Formula & Space group & System & Theory & Remark & Computed band-gap energy [eV] \\
\hline
rhombohedral LaTaP2Cl2 & R-3m, No. 166 & - & r2SCAN & doubtful: the gap is so narrow that the bands may be crossed or inverted & 0.11 \\
tetragonal InGa2ScN4 & P-42m, No. 111 & - & LDA & - & 1.86 \\
monoclinic Y2TaNbO8 & C2, No. 5 & +3% uniaxial strain along [010] & PW91 & - & 3.50 \\
Li2TaNbO6 & R-3 & - & PW91 & - & 2.88 \\